Relaxed structures from a DFT study of the ligand transfer F* + BBr3 → Br* + BFBr2, which hands Br to a top La atom (originally bonded to 9 F) on LaF3(0001)

They can include metastable forms and reference structures, such as a clean host or a free molecule. Learned potentials proposed many of the starting structures, and made any amorphous part.

A slab (BBr3F81La27), relaxed in r2SCAN+rVV10 with the first 24 atoms held:
112
Lattice="12.3864 0 0 6.1932 10.727 0 0 0 27.5" pbc="T T F"
F 9.851 0.834 6.003
F 6.738 0.966 6.004
F 1.99 1.778 6.003
F 3.66 4.408 6.004
F 12.938 4.535 6
F 8.18 5.353 6.004
F 9.845 7.982 6
F 6.738 8.114 6.003
F 14.376 8.937 6
F 10.323 3.577 6.57
F 16.513 7.152 6.57
F 10.322 10.725 6.57
F 0 0 7.025
F 6.193 3.575 7.03
F 12.386 7.151 7.018
La 8.314 2.275 7.205
La 4.007 2.389 7.205
La 12.455 2.486 7.204
La 14.505 5.848 7.205
La 10.198 5.968 7.205
La 6.259 6.062 7.205
La 8.312 9.424 7.204
La 16.392 9.543 7.204
La 12.455 9.638 7.205
F 8.264 0 8.005
F 14.447 3.572 7.994
F 8.259 7.155 8.005
F 2.251 0.89 8.429
F 5.849 1.197 8.405
F 10.487 1.529 8.417
F 8.452 4.472 8.399
F 12.019 4.733 8.435
F 4.287 5.069 8.394
F 14.653 8.044 8.407
F 5.844 8.327 8.389
F 10.478 8.638 8.427
F 8.197 2.141 9.606
F 12.652 2.413 9.638
F 3.904 2.59 9.628
F 14.357 5.658 9.608
F 6.458 6.025 9.581
F 10.134 6.145 9.624
F 8.146 9.289 9.634
F 12.669 9.598 9.586
F 16.385 9.763 9.606
F 4.153 0.003 10.401
F 16.497 7.128 10.383
F 6.151 3.578 10.531
F 10.31 3.611 10.591
F 12.412 7.166 10.575
La 6.215 1.177 10.818
La 10.319 1.212 10.843
La 4.073 4.767 10.804
La 8.223 4.788 10.801
La 6.171 8.286 10.799
La 10.285 8.343 10.828
La 14.485 8.379 10.808
F 6.221 10.704 10.78
La 2.115 1.211 10.889
La 12.404 4.752 10.876
F 8.27 7.168 11.187
F 14.442 10.718 11.188
F 14.433 3.565 11.299
F 5.92 5.866 12.035
F 4.35 2.105 12.129
F 12.137 2.336 12.124
F 8.166 2.686 12.073
F 10.658 6.004 12.139
F 14.506 6.262 12.075
F 16.642 9.21 12.073
F 12.074 9.435 12.051
F 8.6 9.833 12.157
F 9.732 0.839 13.124
F 8.298 5.386 13.128
F 6.76 8.119 13.125
F 3.709 4.49 13.162
F 6.51 0.928 13.251
F 12.732 4.725 13.348
F 14.312 8.642 13.286
F 2.096 1.54 13.397
F 10.243 3.526 13.73
F 10.268 8.268 13.709
F 18.412 10.701 13.708
F 6.242 3.713 13.84
F 4.268 7.137 13.82
La 6.354 6.064 14.441
La 12.339 9.539 14.424
La 8.244 2.302 14.479
La 12.37 2.424 14.543
La 10.295 5.806 14.498
La 14.645 5.972 14.471
La 16.416 9.543 14.477
La 8.054 9.658 14.52
F 4.105 0.091 14.56
La 4.225 2.544 14.557
F 12.442 7.103 14.743
F 14.481 3.64 15.194
F 8.367 7.223 15.193
F 14.338 10.626 15.163
F 10.427 1.339 15.488
F 8.351 4.502 15.502
F 4.477 4.99 15.531
F 5.965 8.544 15.495
F 6.205 1.847 15.639
F 15.043 7.918 15.71
F 1.146 0.778 15.765
F 11.667 4.413 15.769
F 9.082 9.571 16.836
Br 11.811 9.374 17.456
Br 3.705 1.453 17.638
B 9.878 10.148 17.823
Br 9.317 9.611 19.623

A slab (BBr3F81La27), relaxed in r2SCAN+rVV10 with the first 24 atoms held:
112
Lattice="12.3864 0 0 6.1932 10.727 0 0 0 27.5" pbc="T T F"
F 9.851 0.834 6.003
F 6.738 0.966 6.004
F 1.99 1.778 6.003
F 3.66 4.408 6.004
F 12.938 4.535 6
F 8.18 5.353 6.004
F 9.845 7.982 6
F 6.738 8.114 6.003
F 14.376 8.937 6
F 10.323 3.577 6.57
F 16.513 7.152 6.57
F 10.322 10.725 6.57
F 0 0 7.025
F 6.193 3.575 7.03
F 12.386 7.151 7.018
La 8.314 2.275 7.205
La 4.007 2.389 7.205
La 12.455 2.486 7.204
La 14.505 5.848 7.205
La 10.198 5.968 7.205
La 6.259 6.062 7.205
La 8.312 9.424 7.204
La 16.392 9.543 7.204
La 12.455 9.638 7.205
F 8.257 0.007 7.998
F 2.069 3.568 8.004
F 8.252 7.149 8.007
F 2.254 0.903 8.436
F 5.832 1.178 8.414
F 10.478 1.533 8.44
F 8.463 4.463 8.41
F 12.041 4.755 8.401
F 4.289 5.08 8.391
F 14.626 8.051 8.388
F 5.833 8.314 8.421
F 10.493 8.636 8.393
F 8.145 2.158 9.628
F 12.651 2.467 9.631
F 3.978 2.598 9.632
F 14.395 5.688 9.589
F 6.443 5.959 9.609
F 10.128 6.122 9.607
F 8.188 9.262 9.606
F 12.656 9.632 9.613
F 16.299 9.752 9.605
F 16.499 7.182 10.443
F 12.399 7.17 10.456
F 6.193 10.705 10.513
F 10.311 10.7 10.469
F 10.368 3.567 10.601
La 2.071 1.224 10.836
F 6.165 3.57 10.776
La 4.098 4.81 10.802
La 8.281 4.763 10.834
La 12.431 4.782 10.816
La 6.211 8.308 10.835
La 10.294 8.311 10.799
La 14.456 8.392 10.789
La 6.186 1.156 10.854
La 10.314 1.179 10.886
F 8.261 0.02 11.239
F 2.076 3.556 11.215
F 8.245 7.155 11.175
F 14.42 6.262 12.045
F 8.343 2.66 12.114
F 10.647 5.894 12.082
F 5.86 5.981 12.086
F 12.081 9.371 12.101
F 16.791 9.388 12.086
F 8.249 9.904 12.105
F 4.231 2.018 12.155
F 12.271 2.048 12.165
F 3.641 4.437 13.135
F 8.237 5.441 13.137
F 6.624 0.922 13.241
F 12.867 4.444 13.165
F 9.831 8.137 13.185
F 14.442 8.855 13.151
F 10.056 0.936 13.342
F 6.563 8.282 13.326
F 2.046 1.333 13.809
F 6.212 3.673 13.824
F 10.283 3.704 13.769
F 16.423 7.053 13.781
F 12.416 7.099 13.953
F 10.462 10.723 14.162
La 14.445 5.817 14.442
La 8.259 2.369 14.52
La 4.212 2.503 14.519
La 6.23 6.042 14.491
La 10.221 6.037 14.479
La 16.455 9.372 14.478
La 12.504 9.473 14.476
La 8.36 9.577 14.48
La 12.234 2.496 14.567
F 18.515 10.695 14.627
F 2.05 3.528 15.211
F 8.217 7.288 15.216
F 14.5 10.664 15.213
F 8.245 4.585 15.508
F 4.396 4.868 15.52
F 12.029 4.865 15.542
F 14.481 7.958 15.533
F 10.698 8.357 15.561
F 6.155 1.742 15.651
F 5.459 7.988 15.731
F 10.259 1.995 15.751
F 7.532 9.83 16.908
Br 3.582 0.757 17.161
Br 12.778 1.653 17.657
B 1.692 0.099 17.818
Br 8.018 10.156 19.649

A slab (BBr3F81La27), relaxed in r2SCAN+rVV10 with the first 24 atoms held:
112
Lattice="12.3864 0 0 6.1932 10.727 0 0 0 27.5" pbc="T T F"
F 9.851 0.834 6.003
F 6.738 0.966 6.004
F 1.99 1.778 6.003
F 3.66 4.408 6.004
F 12.938 4.535 6
F 8.18 5.353 6.004
F 9.845 7.982 6
F 6.738 8.114 6.003
F 14.376 8.937 6
F 10.323 3.577 6.57
F 16.513 7.152 6.57
F 10.322 10.725 6.57
F 0 0 7.025
F 6.193 3.575 7.03
F 12.386 7.151 7.018
La 8.314 2.275 7.205
La 4.007 2.389 7.205
La 12.455 2.486 7.204
La 14.505 5.848 7.205
La 10.198 5.968 7.205
La 6.259 6.062 7.205
La 8.312 9.424 7.204
La 16.392 9.543 7.204
La 12.455 9.638 7.205
F 8.265 0.001 8.014
F 2.063 3.57 8.008
F 8.25 7.158 8.012
F 2.283 0.906 8.409
F 5.836 1.172 8.405
F 10.47 1.526 8.418
F 8.453 4.479 8.395
F 12.036 4.735 8.404
F 4.282 5.073 8.425
F 14.654 8.053 8.407
F 5.829 8.302 8.395
F 10.468 8.671 8.429
F 8.12 2.157 9.608
F 12.667 2.365 9.613
F 3.975 2.614 9.64
F 14.337 5.682 9.612
F 6.466 5.971 9.609
F 10.151 6.193 9.59
F 8.079 9.336 9.606
F 12.678 9.579 9.601
F 16.421 9.781 9.613
F 10.321 3.596 10.377
F 16.495 7.133 10.359
F 10.337 10.713 10.397
F 12.401 7.155 10.714
La 2.118 1.201 10.834
La 6.194 1.15 10.823
La 10.286 1.242 10.848
F 6.18 3.583 10.833
La 12.388 4.734 10.822
La 8.292 4.801 10.808
La 6.162 8.299 10.805
La 14.483 8.374 10.818
La 4.079 4.789 10.872
La 10.292 8.345 10.875
F 12.379 0.006 10.974
F 8.285 0.004 11.22
F 8.233 7.183 11.227
F 2.055 3.559 11.304
F 10.507 5.804 12.037
F 4.274 2.074 12.133
F 12.061 2.454 12.071
F 8.418 2.663 12.081
F 5.858 5.998 12.093
F 14.575 6.246 12.088
F 16.621 9.185 12.077
F 12.112 9.473 12.084
F 8.483 9.789 12.068
F 8.179 5.318 13.145
F 6.736 0.982 13.17
F 12.689 4.766 13.23
F 6.504 8.394 13.248
F 14.347 8.717 13.244
F 10.165 0.896 13.289
F 1.858 1.382 13.291
F 3.755 4.46 13.316
F 10.067 8.101 13.33
F 10.224 3.632 13.702
F 4.142 6.998 13.857
F 10.422 10.706 13.882
F 6.188 3.598 14.137
La 8.281 9.663 14.439
La 4.058 2.326 14.541
La 8.291 2.365 14.502
La 12.211 2.499 14.461
La 10.243 5.894 14.473
La 14.454 5.929 14.485
La 6.301 6.054 14.492
F 12.361 7.218 14.527
La 16.506 9.335 14.471
La 12.509 9.683 14.496
F 12.329 0.035 14.771
F 14.319 3.52 15.026
F 8.281 7.286 15.078
F 14.58 10.703 15.148
F 5.98 1.244 15.549
F 8.364 4.557 15.529
F 11.863 4.598 15.623
F 14.855 7.971 15.622
F 2.586 0.845 15.725
F 10.306 1.952 15.727
F 5.719 8.108 15.672
F 10.374 8.913 15.792
Br 4.321 4.882 16.51
F 10.516 6.939 16.897
B 10.502 8.306 17.111
Br 12.33 8.943 17.728
Br 8.947 8.902 18.18

A slab (BBr3F81La27), relaxed in r2SCAN+rVV10 with the first 24 atoms held:
112
Lattice="12.3864 0 0 6.1932 10.727 0 0 0 27.5" pbc="T T F"
F 9.851 0.834 6.003
F 6.738 0.966 6.004
F 1.99 1.778 6.003
F 3.66 4.408 6.004
F 12.938 4.535 6
F 8.18 5.353 6.004
F 9.845 7.982 6
F 6.738 8.114 6.003
F 14.376 8.937 6
F 10.323 3.577 6.57
F 16.513 7.152 6.57
F 10.322 10.725 6.57
F 0 0 7.025
F 6.193 3.575 7.03
F 12.386 7.151 7.018
La 8.314 2.275 7.205
La 4.007 2.389 7.205
La 12.455 2.486 7.204
La 14.505 5.848 7.205
La 10.198 5.968 7.205
La 6.259 6.062 7.205
La 8.312 9.424 7.204
La 16.392 9.543 7.204
La 12.455 9.638 7.205
F 14.444 3.575 8.016
F 8.256 7.156 8.023
F 14.457 10.723 8.018
F 2.283 0.905 8.399
F 5.841 1.155 8.438
F 10.462 1.513 8.41
F 8.468 4.479 8.399
F 12.028 4.713 8.403
F 4.267 5.088 8.415
F 14.67 8.059 8.404
F 5.837 8.305 8.406
F 10.456 8.686 8.411
F 8.11 2.138 9.612
F 12.657 2.328 9.608
F 3.972 2.636 9.61
F 14.28 5.73 9.597
F 6.468 5.945 9.606
F 10.216 6.217 9.583
F 8.077 9.349 9.62
F 12.673 9.506 9.604
F 16.418 9.786 9.636
F 10.308 3.573 10.347
F 4.125 7.135 10.324
F 4.153 0.017 10.371
La 2.112 1.192 10.823
La 10.284 1.233 10.844
La 12.365 4.727 10.822
La 4.084 4.788 10.844
La 8.293 4.783 10.814
La 6.164 8.289 10.837
La 14.496 8.345 10.825
La 10.3 8.38 10.836
La 6.209 1.151 10.897
F 6.183 3.578 10.893
F 12.39 7.152 10.941
F 18.571 10.719 11.04
F 8.255 7.171 11.237
F 14.432 3.569 11.288
F 14.469 10.707 11.31
F 10.389 5.689 12.01
F 14.678 6.167 12.035
F 4.219 2.144 12.078
F 12.08 2.506 12.056
F 8.388 2.573 12.071
F 5.872 6.023 12.079
F 16.557 9.132 12.116
F 12.11 9.617 12.055
F 8.552 9.755 12.085
F 10.275 0.86 13.247
F 1.844 1.402 13.24
F 12.598 4.942 13.242
F 8.108 5.151 13.17
F 6.536 8.395 13.246
F 3.896 4.517 13.307
F 10.326 8.061 13.268
F 14.181 8.43 13.269
F 6.489 1.147 13.385
F 10.253 3.546 13.66
F 4.177 0.073 13.798
F 4.179 7.059 13.837
F 6.19 3.558 14.44
La 10.291 5.827 14.425
La 14.487 6.024 14.435
La 3.978 2.389 14.461
La 8.346 2.373 14.526
La 12.23 2.418 14.455
La 6.272 6.053 14.484
La 16.515 9.377 14.517
La 12.306 9.516 14.481
La 8.381 9.627 14.486
F 6.19 10.71 14.803
F 14.301 3.594 14.86
F 12.355 7.121 14.885
F 14.458 10.666 14.912
F 8.323 7.218 14.979
F 8.586 4.561 15.556
F 2.51 0.956 15.678
F 10.349 1.728 15.676
F 11.751 4.434 15.657
F 14.955 7.99 15.671
F 5.759 8.092 15.679
F 10.313 8.997 15.676
F 5.618 0.993 15.945
Br 4.215 4.937 16.498
B 5.968 0.92 17.372
Br 7.474 2.281 17.603
Br 12.842 9.751 17.665
F 4.898 1.223 18.103

A slab (BrF80La27), relaxed in r2SCAN+rVV10 with the first 24 atoms held:
108
Lattice="12.3864 0 0 6.1932 10.727 0 0 0 27.5" pbc="T T F"
F 9.851 0.834 6.003
F 6.738 0.966 6.004
F 1.99 1.778 6.003
F 3.66 4.408 6.004
F 12.938 4.535 6
F 8.18 5.353 6.004
F 9.845 7.982 6
F 6.738 8.114 6.003
F 14.376 8.937 6
F 10.323 3.577 6.57
F 16.513 7.152 6.57
F 10.322 10.725 6.57
F 0 0 7.025
F 6.193 3.575 7.03
F 12.386 7.151 7.018
La 8.314 2.275 7.205
La 4.007 2.389 7.205
La 12.455 2.486 7.204
La 14.505 5.848 7.205
La 10.198 5.968 7.205
La 6.259 6.062 7.205
La 8.312 9.424 7.204
La 16.392 9.543 7.204
La 12.455 9.638 7.205
F 14.445 3.571 8.003
F 8.255 7.158 8.009
F 14.459 10.726 8.01
F 2.275 0.9 8.412
F 5.838 1.172 8.408
F 10.476 1.516 8.416
F 8.452 4.475 8.397
F 12.032 4.732 8.409
F 4.284 5.08 8.426
F 14.658 8.049 8.418
F 5.828 8.31 8.407
F 10.469 8.678 8.419
F 8.14 2.131 9.606
F 12.667 2.367 9.62
F 3.95 2.616 9.618
F 14.331 5.677 9.607
F 6.475 5.993 9.606
F 10.157 6.199 9.584
F 8.091 9.327 9.61
F 12.678 9.571 9.598
F 16.405 9.775 9.631
F 4.146 0.005 10.411
F 10.316 3.589 10.377
F 16.499 7.129 10.393
F 6.192 3.585 10.747
F 12.394 7.149 10.745
La 2.111 1.201 10.845
La 6.204 1.159 10.827
La 10.281 1.236 10.845
La 12.387 4.728 10.826
La 8.29 4.803 10.805
La 6.17 8.295 10.831
La 10.288 8.36 10.843
La 14.484 8.367 10.839
La 4.08 4.77 10.869
F 12.375 0.004 10.967
F 8.248 7.179 11.227
F 14.43 3.562 11.318
F 14.476 10.72 11.257
F 10.482 5.766 12.024
F 4.291 2.191 12.089
F 12.055 2.459 12.081
F 8.383 2.657 12.076
F 5.879 5.96 12.088
F 14.569 6.206 12.067
F 16.62 9.176 12.117
F 12.129 9.48 12.057
F 8.473 9.775 12.072
F 6.681 1.007 13.173
F 8.188 5.314 13.154
F 10.139 0.876 13.28
F 1.867 1.45 13.275
F 3.775 4.504 13.327
F 12.623 4.824 13.279
F 10.159 8.087 13.293
F 6.579 8.321 13.263
F 14.296 8.576 13.299
F 4.178 0.077 13.684
F 10.216 3.577 13.693
F 4.17 7.032 13.844
F 6.201 3.597 14.166
La 10.265 5.854 14.431
La 8.282 2.324 14.493
La 4.038 2.359 14.513
La 12.216 2.466 14.469
La 14.478 5.985 14.46
La 6.315 6.069 14.484
La 16.489 9.354 14.509
La 8.407 9.623 14.473
La 12.333 9.659 14.461
F 12.367 0.004 14.734
F 12.351 7.174 14.72
F 14.291 3.575 15.019
F 8.348 7.24 15.132
F 14.487 10.652 15.122
F 8.417 4.511 15.534
F 5.878 1.191 15.555
F 2.578 0.875 15.71
F 10.304 1.823 15.71
F 11.725 4.514 15.693
F 14.928 7.941 15.714
F 5.732 8.11 15.687
F 10.425 9.096 15.703
Br 4.334 4.893 16.51
